Zr2PdNiCu2Ga2 (space group #115), neutral V_{Cu} defect (8-fold site), supercell of 32 atoms | HSE06 | density of states N(E) averaged over approximately E_F ± 0.4 eV: 0.331 states/eV per atom
Hf8Ga2C3N3 (space group #164) | r2SCAN+D3(BJ)-ATM | density of states N(E) averaged over approximately E_F ± 0.4 eV: 0.224 states/eV per atom